Calculated properties

According to DD-r2SCANH, CaMgTi4O10 (Amm2) (+1% uniaxial strain along [001], other dimensions held) has a calculated lowest direct band-gap energy E<sub>dir</sub> of 6.175 eV.

At the HLE17 level, Be1 Pb1 Se4 Zn2 (No. 156) shows a directional harmonic mean hole mass ⟨1/m<sub>h</sub>*⟩⁻¹ of 0.553 m0.

At the PET-MAD-S 1.6 (machine-learned potential) level, monoclinic Cu<sub>3</sub>TlSe<sub>2</sub> (C2/m, #12) ((001) biaxial strain, ε = +1.5%) shows a volume of 20 Å3/atom.

According to MACE-MPA-0 (machine-learned potential), orthorhombic ordered Ga<sub>0.5</sub>Al<sub>0.5</sub>Bi (Aem2, #39) has a heat of formation of 0.0 eV atom⁻¹.

According to LDA, trigonal SnNb<sub>2</sub>Ba<sub>3</sub>O<sub>9</sub> (P-3m1, #164) ((10-10) biaxial strain, ε = -2%) has a calculated band-gap energy of 0.0 eV.

At the rev-vdW-DF2 level, trigonal Sn<sub>2</sub>VSSe<sub>5</sub> (P3m1, #156) (same cell size and shape as TaSn<sub>2</sub>SSe<sub>5</sub>) shows a DOS within ~0.2 eV of E<sub>F</sub> of 0.354 states/eV per atom, a spin polarisation in the vicinity of the Fermi level of 69.64 % and a maximum atom-resolved spin moment of 1.304 Bohr magnetons.

At the PET-OMAD-S (machine-learned potential) level, hexagonal Zn<sub>3</sub>Rh<sub>2</sub>Y (P6/mmm, #191) shows a VRH shear modulus G of 51.41 GPa, a Young's modulus (Voigt–Reuss–Hill average) of 136.3 GPa, an elastic modulus C<sub>11</sub> of 174.0 GPa, an elastic modulus C<sub>12</sub> of 91.87 GPa, an elastic modulus C<sub>13</sub> of 104.3 GPa and an elastic modulus C<sub>33</sub> of 247.9 GPa.

At the HSE06 level, tetragonal MgCaRb<sub>2</sub>Sb<sub>2</sub> (P-4m2, #115) (uniaxial [001] strain of +0.5%) shows a CBM effective mass of 0.17 m0.

According to PET-OMAD-S+D3(BJ) (machine-learned potential), C18H12N2S2 (P-1) (at 8 GPa) has a volume of 8 Å3/atom.

At the rev-vdW-DF2 level, rhombohedral TaCu<sub>3</sub>S<sub>3</sub>Te (R3m, #160) (uniaxial [1-100] strain of -2%) shows a calculated lowest direct band-gap energy E<sub>dir</sub> of 2.103 eV.

At the GGA-PBEsol level, cubic Cu<sub>3</sub>N (tricopper nitride) (Pm-3m, #221) (applied [001]–[110] shear of +5.4%) shows an energy difference ΔE with respect to the unstrained lattice of 2.386 meV per atom and a shearing stress of 1.059 GPa.

According to TM, pyrite palladium diselenide (uniaxial [010] strain of -1%) has an energy difference ΔE with respect to the unstrained lattice of 0.216 meV per atom and an applied uniaxial stress (σ > 0 for tension) of -0.520 GPa.

At the GGA-PBEsol level, hexagonal Pt<sub>2</sub>Fe<sub>3</sub> (P6<sub>3</sub>/mmc, #194) shows a heat of formation of 0.4 eV atom⁻¹.

At the r2SCAN+D3(BJ) level, trigonal ordered In<sub>0.625</sub>Ga<sub>0.375</sub>Se (P3m1, #156) (uniaxial [11-20] strain of +1%) shows an energy difference ΔE with respect to the unstrained lattice of 0.589 meV per atom and an applied uniaxial stress (σ > 0 for tension) of 0.686 GPa.

According to GGA-PBEsol, monoclinic AlAu (P2<sub>1</sub>/m, #11) (uniaxial [001] strain of +0.5%) has a DOS within ~0.2 eV of E<sub>F</sub> of 0.231 states/eV per atom, an energy difference ΔE with respect to the unstrained lattice of 0.198 meV per atom and an applied uniaxial stress (σ > 0 for tension) of 0.768 GPa.

According to rev-vdW-DF2, monoclinic B<sub>4</sub>N<sub>2</sub>PSb (Cm, #8) ((100) biaxial strain, ε = -1%) has a volume of 11 Å3/atom.